- bare NiSi (010) substrate (Pnma axes, b < a, c), C atom (bonded to 3 H and Si; one of 3 alike) of intact adsorbed SiHMe3, adsorption density 0.89 nm⁻²: PBEsol ΔSCF on r2SCAN+rVV10 geometries (remark: its lab check passed, but had no case like this; the thin slab distorts; the surface is metastable, as it has a lower form; the hole is probably overscreened in this small cell) C 1s core-level binding energy (CLBE, Fermi-level reference, aligned to one measured peak) 284.50 eV
- (101)-oriented α-cristobalite SiO2 with a single-silanol surface concentration of 4.9 × 10¹⁴ cm⁻², C atom (bonded to H, O and 2 C) of intact adsorbed AlMe2(OiPr), adsorption density 0.61 nm⁻²: PBEsol ΔSCF on r2SCAN+rVV10 geometries (remark: its lab check passed, but had no case like this) C 1s core-electron binding energy (CEBE) from the adsorbate-free substrate's vacuum level on a scale anchored to one measured line 291.81 eV